DFT results

When Be-doped rock-salt MgO (8 Be replacing Mg in 16 formula units) (lowest-energy configuration found, zero stress, space group P1, pseudocubic axes with a ≤ b ≤ c) is calculated with PBEsol on r²SCAN+rVV10 geometries (remark: not checked against measurements; the rock-salt cell is probably only metastable; the rock-salt cell is far from its ideal form), the ⟨Z*<sub>aa</sub>⟩ of Be is 1.70 e, the average Born effective charge of Be along the b axis is 1.74 e, the Born effective charge along c averaged over all Be ions is 1.77 e, the ⟨Z*<sub>aa</sub>⟩ of Mg is 1.97 e, the average Born effective charge of Mg along the b axis is 2.00 e and the Born effective charge along c averaged over all Mg ions is 1.98 e.

We ran DFT-HSE06 on a zirconium dopant on a gallium site in corundum-type Ga<sub>2</sub>O<sub>3</sub> (defect charge of +1) and found that its Zr-O bond length (3 nearest O atoms) is 2.00 Å, its Zr–O bond-stretching stiffness for each of the 3 O atoms closest to Zr is 12.0 eV/Å², its 4th to 6th shortest Zr–O interatomic distance is 2.15 Å and its Zr–O stretching force constant for the 4th to 6th nearest O atoms is 4.4 eV/Å².

When Se replacing one Sn atom in isolated 1L puckered SnSe is calculated with dielectric-dependent range-separated hybrid r²SCAN (remark: one charge is never the lowest in HSE06 (negative U); such values missed their lab check), the double donor level (2+/+) above E<sub>v</sub> is 0.25 eV, the double donor level (2+/+) below E<sub>c</sub> is 1.94 eV and the absolute (+2/+1) transition level (vacuum level = 0) is -4.83 eV.

When an O vacancy in amorphous In-Ga-Zn oxide (In:Ga:Zn = 5:1:3) (mean over samples, Fermi level at the conduction band minimum, against ½O2) is calculated with DD-PBE0 (remark: a learned potential made the glass; not checked against measurements), the formation energy at the most stable site in charge state +2 is 2.08 eV and the formation energy at the most stable site in charge state 0 is 2.43 eV.

We ran DFT-r2SCAN on an isolated Na atom dissolved in a-SiO<sub>2</sub> (OH:Si = 1:6) (charge state q = +1, arithmetic mean over cells) (remark: the glass is a bond-switching model) and found that its QTAIM charge of Na at the transition state of migration is 0.92 e, its total spin moment at the transition state (TS) of the hop is 0 μ_B, its first-neighbor distance of Na at the saddle point for migration is 2.27 Å and its host strain energy at the saddle point of the hop is 0.50 eV.

We ran RPBE on the (332)[1-10] symmetric tilt grain boundary in θ-CuAl2 (remark: not checked against measurements) and found that its work of separation, W<sub>sep</sub> is 1.93 J/m2.

When the reaction O-[C4H12NSi]* + Hf(NMe2)4 → O-Hf(NMe2)3* + [C4H12NSi]NMe2 (Hf(NMe2)4 = tetrakis(dimethylamido)hafnium) at a full inhibitor layer of bis(dimethylamino)dimethylsilane (bound by SiMe2(NMe2)2 + H* → SiC4H12N* + C2H7N; 1.7 per nm²), less one molecule per cell, on amorphous HfO<sub>2</sub> surface bearing 6.7 OH groups per nm² (10 Pa gas pressure, 1.19 nm² cell) is calculated with transition-state theory on optB88-vdW//r²SCAN+rVV10 (remark: not checked against measurements; from a constrained structure, not a true saddle; one patch of a glass that a learned potential made; with estimated vibrations), the log10 of the first-order rate constant for reaction of the adsorbed species, in s⁻¹, at 250 °C is -6.0.

We ran ωB97M-V//r²SCAN+rVV10 on the reaction O-H* + HfCl4 → O-HfCl3* + HCl at a full inhibitor layer of butanethiol (bound by BuSH + OH* → C4H9S* + H2O; 3.1 per nm²) on amorphous Ta<sub>2</sub>O<sub>5</sub> surface bearing 4.7 OH groups per nm² (1.27 nm² supercell) (remark: not checked against measurements; an unconfirmed saddle; one patch of a glass that a learned potential made; the slab has a lower form) and found that its transition-state energy relative to the separated reactants is -0.70 eV, its reaction barrier from the adsorbed state is 1.02 eV and its change in transition-state energy on inhibition, inhibited minus uninhibited, most favourable site on each surface is 0.67 eV.

We ran scalar-relativistic r²SCAN on an isolated neutral Cd–Sb atom pair (lowest electronic state identified) and found that its energy difference ΔE between the second-lowest and lowest electronic configurations found at a separation of 2.2 Å is 0.41 eV, its energy difference ΔE between the second-lowest and lowest electronic configurations found at a separation of 2.4 Å is 0.01 eV, its energy difference ΔE between the second-lowest and lowest electronic configurations found at a separation of 2.6 Å is 0.32 eV and its energy difference ΔE between the second-lowest and lowest electronic configurations found at a separation of 2.8 Å is 0.60 eV.

We ran RPBE on isolated Cu_ad on Co(0001) with a 1/4 ML C adlayer (remark: the added element's arrangement is assumed) and found that its nearest-neighbor C distance at the lowest-energy site is 1.93 Å, its height h at the preferred adsorption site, above the top atom of the clean surface is 1.02 Å, its Bader charge at the lowest-energy site is 0.35 e and its adatom local spin magnetic moment, magnitude, by Hirshfeld analysis at the energetically most favorable site is 0.02 μ_B.

When the aqueous half-reaction [Ir(OH)2(H2O)4]²⁺ + H⁺ + e⁻ ⇌ [Ir(OH)(H2O)5]²⁺ is calculated with ωB97M-V/SMD//B3LYP-D4 with 12 explicit outer waters (remark: the method's mean absolute error on like measurements is 0.19 V), the standard electrode potential relative to the standard hydrogen electrode (SHE) is 1.29 V.

When the gas-phase bond fission of O<sub>2</sub>CH yielding HCO + O (parent molecule: the neutral radical of the formato ligand) is calculated with B2GP-PLYP-D3(BJ)//ωB97X-D3(BJ) (remark: not checked against measurements), the ΔE<sub>diss</sub>(0 K) is 4.04 eV.